C13H13ClCuN2O3 in #2 | r²SCAN+rVV10 | occupation n_2p per N atom: 3.1 | mean energy of the filled nitrogen 2p states measured from the valence band edge: -4.97 eV | occupation n_1s per H atom: 0.7 | mean energy of the filled hydrogen 1s states measured from the valence band edge: -5.73 eV | occupation n_3d per Cu atom: 9.3 | mean energy of the filled copper 3d states measured from the valence band edge: -2.05 eV
Y2Cu5Ga3 in Ibam | r2SCAN | occupation n_4p per Ga atom: 2.7 | gallium 4p band centre (filled states only, Fermi level at zero): -2.74 eV
Pb2 S6 Sc1 U1 in #14 | r2SCAN | occupation n_6s per Pb atom: 2.0 | mean energy of the filled lead 6s states measured from the valence band edge: -6.56 eV | occupation n_6p per Pb atom: 1.4 | occupation n_3d per Sc atom: 1.6 | occupation n_6d per U atom: 2.6 | occupation n_5f per U atom: 2.8
As1 Ge1 I2 La4 in #10 | r²SCAN+rVV10 | occupation n_5p per I atom: 5.2 | iodine 5p band centre (filled states only, Fermi level at zero): -5.53 eV